First-principles data

r²SCAN predicts that weberite-type Tb3NbO7 (remark: 4f moments left out) has a magnetic moment of 0.0 μB/atom.
r²SCAN predicts that SrRu3O9 [No. 11] has a magnetic moment of 0.0 μB/atom.